Simulation summary

cubic indium oxide, defect pair of a Si-for-In substitution and an O self-interstitial, charge 0, spin 1/2, on the In site with 6 O at a mean 2.19 Å, about C1 symmetry, nucleus: In with 7 O at 2.09 to 2.47 Å, 2.09 Å from the atom with the most spin
functional: HSE06
remark: this charge is never the stable one
C$_{Q}$(¹¹⁵In): 211 MHz
EFG asymmetry parameter η: 0.46
∫(ρ↑ − ρ↓) dV over the atom's Voronoi cell: -0.006 electrons
site-projected net spin of s character (PAW sphere): -0.004 electrons
atomic p spin population ρ$_{p}$ (PAW sphere): -0.005 electrons
N$_{d}$↑ − N$_{d}$↓ in the atom's PAW sphere: -0.001 electrons

IGZO (InGaZnO$_{4}$) (No. 10), indium–oxygen divacancy, Ga and Zn ordered in rows, charge 0, spin 1/2, on the In site with 6 O at a mean 2.19 Å and the O site with 3 In and 1 Zn at a mean 2.12 Å, about Cs symmetry, nucleus: In with 6 O at 2.09 to 2.26 Å, 2.22 Å from the atom with the most spin, mean of 2 alike
functional: HSE06
C$_{Q}$(¹¹⁵In): 155 MHz
EFG asymmetry parameter η: 0.53
∫(ρ↑ − ρ↓) dV over the atom's Voronoi cell: -0.005 electrons
site-projected net spin of s character (PAW sphere): -0.003 electrons
atomic p spin population ρ$_{p}$ (PAW sphere): -0.005 electrons